Simulation summary

HSE predicts that Ir1 La3(100) (Pnma) (7.3 Å film) has a computed band gap of 0.00 eV.

GFN1-xTB (tight binding) predicts that Al$_{\mathrm{Si}}$ in C3 Ge1 Si1 (R$\bar{3}$m) (1 in 8) has a computed gap between filled and empty levels of 0.000 eV.

GGA-PBEsol gives the (100) surface of BaCoSi (P4/nmm) (7.8 Å film) a surface energy of 0.97 J/m2.

LAK predicts that Ga1 Ir1 Zr4 (I422) has a density of states within about 0.4 eV of the Fermi level of 0.935 states/eV per atom.

mBEEF predicts that a (110) thin film of Pd1 Pt1 Sc2 (about 9 Å thick, with Ru for the outermost Pd) has a work function of 4.00 eV.

BEEF-vdW predicts that N$_{\mathrm{C}}$ (next to 2 Hf and 4 Zr) in C7 Hf5 Zr2 (I4/mmm) (14.3% N) has a density of states within about 0.4 eV of the Fermi level of 0.151 states/eV per atom.

HSE06+D3(BJ) predicts that a 2D slab of Ag1 C4 N3 (Ima2) (1 layer) has a computed smallest direct gap of 4.712 eV and a hole mass (harmonic mean over directions) of 1.218 m_e.

HSE predicts that Nb$_{\mathrm{Cu}}$ in As1 Cu3 S4 (P$\bar{4}$3m) (1 in 12) (remark: doubtful: it includes the strain energy of another functional's geometry) has a substitution energy of -0.94 eV.

HSE gives the (110) surface of Hf5NbFe4 (P4/mmm) (4.4 Å film) (remark: doubtful: it includes the strain energy of another functional's geometry) a surface energy of 2.48 J/m2.

PBEsol+DMFT predicts that Co1 La2 Mn1 O6(11$\bar{2}$0) (R$\bar{3}$) (8.2 Å film) has a largest lasting moment of a d shell in the paramagnet of 2.965 μB and a largest instantaneous moment of a d shell of 3.160 μB.

HSE predicts that Bi2 Cu1 Y1(100) (P4/nmm) (6.7 Å film) has a density of states within about 0.2 eV of the Fermi level of 0.392 states/eV per atom.

r²SCAN gives ZrCr2Al4 (I4/mmm) (remark: doubtful: the cells may differ in a second way, such as a distortion that only some of them made, so their differences needn't come from the stated change) a density of states within about 0.4 eV of the Fermi level of 0.679 states/eV per atom.

LDA predicts that the (010) surface of RbLiO (Pnma) (8.7 Å film) (remark: doubtful: it includes the strain energy of another functional's geometry) has a surface energy of 0.72 J/m2.

HSE predicts that the (0001) surface of WCuAl (P3112) (6.4 Å film) has a density of states within about 0.2 eV of the Fermi level of 0.474 states/eV per atom.

HSE predicts that neutral Sn$_{\mathrm{Au}}$ (5-fold site) in Au3 Ba2 Ge1 Sn4 (P$\bar{4}$m2) (30-atom cell) has a density of states within about 0.4 eV of the Fermi level of 0.293 states/eV per atom.

r2SCAN-L gives neutral Vac$_{\mathrm{Ta}}$ (next to 5 Pd and 9 Ta) in Pd2 Ta3 (I4/mmm) (25-atom cell) a density of states within about 0.4 eV of the Fermi level of 0.786 states/eV per atom.